Calculated properties

r2SCAN predicts that C15 TaV2 (remark: doubtful) has a D(E) averaged from about 0.4 eV below to about 0.4 eV above E_F of 0.995 states/eV per atom.

r2SCAN+rVV10 predicts that NbWS4 in #51 has a D(E) averaged from about 0.4 eV below to about 0.4 eV above E_F of 0.439 states/eV per atom.

PBE gives Ge substituting for Bi (Ge(Bi)) in CsBi2 in #227 (substitution level 1/16) a D(E) averaged from about 0.4 eV below to about 0.4 eV above E_F of 0.462 states/eV per atom.

LDA (VWN) gives TiTaC2 in #10 a D(E) averaged from about 0.4 eV below to about 0.4 eV above E_F of 0.296 states/eV per atom.

PBEsol gives Zn substituting for Al (Zn(Al)) in TiNbRu4Al2 in #166 (x_Zn = 25%) (remark: doubtful) a D(E) averaged from about 0.4 eV below to about 0.4 eV above E_F of 0.576 states/eV per atom.

LDA gives CoCu2Al3 in #123 a D(E) averaged from about 0.4 eV below to about 0.4 eV above E_F of 0.338 states/eV per atom, a spin polarisation of the electronic states near the Fermi level of -7.14 % and a largest on-site spin moment of 0.490 Bohr magnetons.

r2SCAN predicts that a neutral Mn vacancy (V(Mn)) (4-fold site) in Mn2NiAuSb2 in #160 (24 atoms/cell) has a D(E) averaged from about 0.4 eV below to about 0.4 eV above E_F of 0.275 states/eV per atom, a spin polarisation of the electronic states near the Fermi level of 43.53 %, a net spin magnetisation per cell of 29.73 Bohr magnetons and a largest on-site spin moment of 4.036 Bohr magnetons.

PBE predicts that Ni substituting for Pt in NiAs-type PtSn in P63/mmc (1 in 16) has a D(E) averaged from about 0.4 eV below to about 0.4 eV above E_F of 0.387 states/eV per atom.

LDA gives LaRu3Si2 in P6/mmm a D(E) averaged from about 0.4 eV below to about 0.4 eV above E_F of 0.918 states/eV per atom.

PBEsol gives Mg substituting for Ga (Mg(Ga)) (next to 3 As and 1 Sb) in Ga3AsSb2 in #156 (substitution level 1/12) a D(E) averaged from about 0.4 eV below to about 0.4 eV above E_F of 0.146 states/eV per atom.

PBEsol gives Au substituting for Co (Au(Co)) (site 2 of 2) in Co4NiSi10 in #2 (substitution level 1/8) a D(E) averaged from about 0.4 eV below to about 0.4 eV above E_F of 0.244 states/eV per atom.

r2SCAN+D3(BJ)-ATM gives a neutral Y vacancy (V(Y)) in YAl2 in #227 (48 atoms/cell) (remark: doubtful: the average over energy may be far from the value at the Fermi level itself, and can even change the other way) a D(E) averaged from about 0.4 eV below to about 0.4 eV above E_F of 0.466 states/eV per atom.

r2SCAN+rVV10 gives La3Sn4 in #11 a D(E) averaged from about 0.4 eV below to about 0.4 eV above E_F of 0.442 states/eV per atom.

LDA predicts that a sheet of NbSTe (remark: doubtful: the average over energy may be far from the value at the Fermi level itself, and can even change the other way) has a D(E) averaged from about 0.4 eV below to about 0.4 eV above E_F of 0.767 states/eV per atom.

LDA predicts that Se substituting for N (Se(N)) in TaNbCN in #156 (x_Se = 25%) (remark: doubtful: the average over energy may be far from the value at the Fermi level itself, and can even change the other way) has a D(E) averaged from about 0.4 eV below to about 0.4 eV above E_F of 0.458 states/eV per atom.

PBEsol predicts that neutral antisite Al on the Si sublattice (Al(Si)) in AlNbCSi in #160 (28 atoms/cell) has a D(E) averaged from about 0.4 eV below to about 0.4 eV above E_F of 0.287 states/eV per atom.

r2SCAN+rVV10 gives neutral antisite Ge on the Si sublattice (Ge(Si)) (site 1 of 3) in GeSi7 in #146 (32 atoms/cell) a D(E) averaged from about 0.4 eV below to about 0.4 eV above E_F of 0.088 states/eV per atom.

PBE gives TiCrC2 in R-3m a D(E) averaged from about 0.4 eV below to about 0.4 eV above E_F of 0.578 states/eV per atom.

LAK predicts that Fe5Co4Pt in P4/mmm has a D(E) averaged from about 0.4 eV below to about 0.4 eV above E_F of 0.419 states/eV per atom, a spin polarisation of the electronic states near the Fermi level of -44.79 % and a largest on-site spin moment of 3.173 Bohr magnetons.

r2SCAN gives TaW2N3 in #6 a D(E) averaged from about 0.4 eV below to about 0.4 eV above E_F of 0.452 states/eV per atom.

LAK gives Sn substituting for In (Sn(In)) (next to 4 As) in In2GaAs2Sb in #156 (x_Sn = 12.5%) a D(E) averaged from about 0.4 eV below to about 0.4 eV above E_F of 0.114 states/eV per atom.

PBE predicts that TaZnB4 in #47 has a D(E) averaged from about 0.4 eV below to about 0.4 eV above E_F of 0.175 states/eV per atom.

r2SCAN gives N substituting for B in Fe2B in I4/mcm (1 in 8) a D(E) averaged from about 0.4 eV below to about 0.4 eV above E_F of 0.489 states/eV per atom, a spin polarisation of the electronic states near the Fermi level of -35.17 %, a net spin magnetisation per cell of 37.54 Bohr magnetons and a largest on-site spin moment of 2.573 Bohr magnetons.

PBEsol gives a neutral N vacancy (V(N)) in ScCo6InN2 in #123 (40 atoms/cell) a D(E) averaged from about 0.4 eV below to about 0.4 eV above E_F of 0.799 states/eV per atom, a spin polarisation of the electronic states near the Fermi level of -19.82 %, a net spin magnetisation per cell of 18.29 Bohr magnetons and a largest on-site spin moment of 0.989 Bohr magnetons.

r2SCAN predicts that rock-salt ScAs in Fm-3m has a D(E) averaged from about 0.4 eV below to about 0.4 eV above E_F of 0.115 states/eV per atom.

LDA predicts that Al substituting for Co (Al(Co)) (site 3 of 6) in Co3Zn2 in #156 (x_Al = 16.7%) has a D(E) averaged from about 0.4 eV below to about 0.4 eV above E_F of 0.863 states/eV per atom, a spin polarisation of the electronic states near the Fermi level of -28.14 % and a largest on-site spin moment of 1.575 Bohr magnetons.

LDA predicts that P substituting for Ge (P(Ge)) (site 2 of 3) in SnGe in #156 (substitution level 1/12) has a D(E) averaged from about 0.4 eV below to about 0.4 eV above E_F of 0.176 states/eV per atom.

vdW-DF gives Ta substituting for Nb (Ta(Nb)) in NbS2 in #194 (substitution level 1/8) (remark: doubtful: the cells may differ in a second way, such as a distortion that only some of them made, so their differences needn't come from the stated change) a D(E) averaged from about 0.4 eV below to about 0.4 eV above E_F of 0.660 states/eV per atom.

optB88-vdW gives I substituting for Te (I(Te)) (site 3 of 4) in orthorhombic WTe2 (substitution level 1/16) a D(E) averaged from about 0.4 eV below to about 0.4 eV above E_F of 0.308 states/eV per atom.

revPBE predicts that As substituting for S (next to 4 Cd and 2 Sn) in Cd3SnS4 in Cmmm (12.5% As) (remark: doubtful: the average over energy may be far from the value at the Fermi level itself, and can even change the other way) has a D(E) averaged from about 0.4 eV below to about 0.4 eV above E_F of 0.194 states/eV per atom.

PBEsol gives a neutral Se-on-Sn antisite in ZrSnSe4 in Imma (24-atom cell) a D(E) averaged from about 0.4 eV below to about 0.4 eV above E_F of 0.264 states/eV per atom.

PBE predicts that Pt substituting for Cu (Pt(Cu)) in AgCu2Al in #65 (substitution level 1/16) has a D(E) averaged from about 0.4 eV below to about 0.4 eV above E_F of 0.290 states/eV per atom.